Computed values

Within r2SCAN ΔSCF on r2SCAN+rVV10 geometries, a C atom (in C9H17N2O3Zr; bonded to 3 H and N; one of 3 alike) of the adsorbed product of the step O-Zr(C5H5)(NMe2)2* + O3 → O-Zr(C5H5)(NMe2)(NMeCH2-OOOH)* (earlier: ZrCp(NMe2)3 binds at O-H and loses NMe2 as HNMe2) on α-cristobalite SiO2(101) with 4.9 single silanols per nm² (coverage 0.61 per nm²) (remark: not checked against measurements; the product may have lower forms) is found to have a C 1s core-level shift (CLS) referenced to C with 3 H and one N as bonded neighbors in an isolated ZrCp(NMe2)3 molecule of 0.24 eV, an initial-state part of the C 1s shift (relative to C bonded to 3 H and N in gaseous ZrCp(NMe2)3) of 0.79 eV and a final-state (screening) part of the C 1s shift (relative to C bonded to 3 H and N in gaseous ZrCp(NMe2)3) of -0.55 eV.